{"compound": "LiRuIn2", "space_group": "Fm-3m", "system": "neutral Li vacancy, 32-atom cell, from the pure elements", "method": "PBEsol", "energy of formation [eV]": 0.76}
{"compound": "BeZn2S3", "space_group": "P3m1", "system": "neutral Be interstitial, 24-atom cell, from the pure elements", "method": "PET-OMat-S (machine-learned potential)", "energy of formation [eV]": 3.41}
{"compound": "HfTiVN3", "space_group": "P3m1, #156", "system": "neutral vanadium vacancy defect (Va_V), 24-atom host supercell, chemical potentials taken from the elemental phases", "method": "PET-OMat-S (machine-learned potential)", "energy of formation [eV]": 1.26}
{"compound": "MgSc7", "space_group": "P-6m2, #187", "system": "neutral hydrogen interstitial (H_i), 24-atom supercell, Sc-rich conditions", "method": "r²SCAN", "energy of formation [eV]": -0.83}
{"compound": "theophrastite (H2NiO2)", "system": "neutral hydrogen vacancy defect (Vac_H), 45-atom host supercell, chemical potentials taken from the elemental phases", "method": "rev-vdW-DF2", "energy of formation [eV]": 0.91}
{"compound": "YSc2N3", "space_group": "C2/m, #12", "system": "neutral nitrogen vacancy defect (Vac_N) (next to 5 Sc and 1 Y), 24-atom host supercell, chemical potentials taken from the elemental phases", "method": "PBE", "energy of formation [eV]": 3.22}
{"compound": "Pb2Bi2Te5", "space_group": "P-3m1, #164", "system": "neutral lead self-interstitial (Pb_i), 36-atom host supercell, chemical potentials taken from the elemental phases", "method": "LDA", "remark": "doubtful: it includes the strain energy of another functional's geometry", "energy of formation [eV]": 0.03}
{"compound": "PbSnS2", "space_group": "P-1", "system": "neutral Pb vacancy, 32-atom cell, from the pure elements", "method": "PET-OMat-S (machine-learned potential)", "energy of formation [eV]": 1.10}
{"compound": "ordered Ta0.75Nb0.25", "space_group": "Fm-3m, #225", "system": "neutral tantalum vacancy defect (Vac_Ta) (next to 8 Ta), 32-atom supercell, Ta-rich conditions", "method": "PBEsol", "energy of formation [eV]": 3.12}
{"compound": "ordered Ge0.7Si0.3", "space_group": "Cm, #8", "system": "neutral germanium vacancy defect (Vac_Ge) (site 7 of 7), 30-atom supercell, Ge-rich conditions", "method": "PBE", "remark": "doubtful", "energy of formation [eV]": 2.14}
{"compound": "ordered Sn0.25Ge0.375Si0.375", "space_group": "Pm, #6", "system": "neutral tin vacancy defect (Vac_Sn) (site 1 of 2), 32-atom host supercell, chemical potentials taken from the elemental phases", "method": "LAK", "remark": "doubtful: it includes the strain energy of another functional's geometry", "energy of formation [eV]": 1.95}
{"compound": "ordered BaZr0.5Ti0.5O3", "space_group": "Fm-3m, #225", "system": "neutral titanium vacancy defect (Vac_Ti), 40-atom host supercell, chemical potentials taken from the elemental phases", "method": "r²SCAN", "energy of formation [eV]": 16.51}
{"compound": "β-InSe", "system": "neutral indium vacancy defect (Vac_In), biaxially strained by +1.5% in the (0001) plane, supercell of 32 atoms, indium-rich", "method": "LDA", "remark": "doubtful: it includes the strain energy of another functional's geometry", "energy of formation [eV]": 2.75}
{"compound": "As4P", "space_group": "Cm, #8", "system": "neutral phosphorus antisite on the arsenic site (P_As) (site 8 of 8), 30-atom supercell, P-rich conditions", "method": "optB86b-vdW", "remark": "doubtful: it includes the strain energy of another functional's geometry", "energy of formation [eV]": 0.07}
{"compound": "NbW2", "space_group": "I4/mmm", "system": "neutral O interstitial, 27-atom cell, W-rich", "method": "PBE", "remark": "doubtful", "energy of formation [eV]": -0.33}
{"compound": "Hf2WTiC4", "space_group": "C2/m, #12", "system": "neutral titanium antisite on the hafnium site (Ti_Hf), 32-atom host supercell, chemical potentials taken from the elemental phases", "method": "PET-OMat-S (machine-learned potential)", "energy of formation [eV]": 0.29}
{"compound": "ordered Ge0.25Si0.75C", "space_group": "P3m1, #156", "system": "neutral carbon vacancy defect (Vac_C) (site 4 of 4), 32-atom host supercell, chemical potentials taken from the elemental phases", "method": "PBEsol", "remark": "doubtful: it includes the strain energy of another functional's geometry", "energy of formation [eV]": 3.84}
{"compound": "YScAl4N6", "space_group": "Cm", "system": "neutral Al vacancy (site 2 of 2), 36-atom cell, from the pure elements", "method": "SevenNet-0 (machine-learned potential)", "energy of formation [eV]": 7.84}
{"compound": "ordered GaTe0.25Se0.25S0.5", "space_group": "P3m1, #156", "system": "neutral tellurium antisite on the sulfur site (Te_S) (site 1 of 2), 32-atom host supercell, chemical potentials taken from the elemental phases", "method": "PBE+D3", "remark": "doubtful: it includes the strain energy of another functional's geometry", "energy of formation [eV]": 0.81}
{"compound": "Ti2WAl9", "space_group": "P4/mmm, #123", "system": "neutral tungsten antisite on the aluminum site (W_Al) (site 3 of 4), 24-atom host supercell, chemical potentials taken from the elemental phases", "method": "PET-MAD-S 1.6 (machine-learned potential)", "energy of formation [eV]": 0.38}
{"compound": "SbI3", "space_group": "P-31m, #162", "system": "neutral lithium interstitial (Li_i), 24-atom supercell, I-rich conditions", "method": "LDA", "remark": "doubtful: it includes the strain energy of another functional's geometry", "energy of formation [eV]": -1.20}
{"compound": "MAX-phase Ti2AlN", "system": "neutral carbon interstitial (C_i), 32-atom host supercell, chemical potentials taken from the elemental phases", "method": "PBE", "energy of formation [eV]": 1.50}
{"compound": "ordered Si0.5Sn0.5", "space_group": "Imm2, #44", "system": "neutral tin vacancy defect (Vac_Sn) (site 3 of 3), 30-atom supercell, Si-rich conditions", "method": "PET-OMAD-S (machine-learned potential)", "energy of formation [eV]": 1.69}
{"compound": "Ga2NP", "space_group": "P3m1, #156", "system": "neutral nitrogen antisite on the phosphorus site (N_P) (site 2 of 3), 36-atom host supercell, chemical potentials taken from the elemental phases", "method": "PBE+D3", "remark": "doubtful: it includes the strain energy of another functional's geometry", "energy of formation [eV]": -1.05}
{"compound": "cubic Cs3AlF6", "space_group": "Fm-3m", "system": "neutral Al vacancy, 40-atom cell, from the pure elements", "method": "PBEsol", "energy of formation [eV]": 16.43}
{"compound": "AlCu", "space_group": "P-1, #2", "system": "neutral aluminum vacancy defect (Vac_Al) (next to 6 Al and 6 Cu), 30-atom supercell, Al-rich conditions", "method": "PBE", "energy of formation [eV]": 0.99}
{"compound": "ordered Ge0.5Sn0.25Si0.25O2", "space_group": "P1, #1", "system": "neutral oxygen vacancy defect (Vac_O) (site 7 of 8), 36-atom host supercell, chemical potentials taken from the elemental phases", "method": "PBEsol", "energy of formation [eV]": 3.40}
{"compound": "ScAl2InO6", "space_group": "R3, #146", "system": "neutral indium antisite on the scandium site (In_Sc), 40-atom host supercell, chemical potentials taken from the elemental phases", "method": "MACE-MPA-0 (machine-learned potential)", "energy of formation [eV]": 4.97}
{"compound": "In2Cu", "space_group": "Fm-3m, #225", "system": "neutral copper antisite on the indium site (Cu_In), 24-atom supercell, Cu-rich conditions", "method": "SevenNet-0 (machine-learned potential)", "energy of formation [eV]": 0.70}
{"compound": "RuNiGeSi", "space_group": "P21, #4", "system": "neutral germanium vacancy defect (Vac_Ge), 32-atom host supercell, chemical potentials taken from the elemental phases", "method": "PET-OMAD-S (machine-learned potential)", "energy of formation [eV]": 1.54}
{"compound": "PdSe", "space_group": "P-3m1, #164", "system": "neutral palladium vacancy defect (Vac_Pd), 36-atom supercell, Se-rich conditions", "method": "r²SCAN", "energy of formation [eV]": -0.24}
{"compound": "GeSiC2", "space_group": "P3m1", "system": "neutral H interstitial, 36-atom cell, from the pure elements", "method": "r²SCAN", "energy of formation [eV]": 3.27}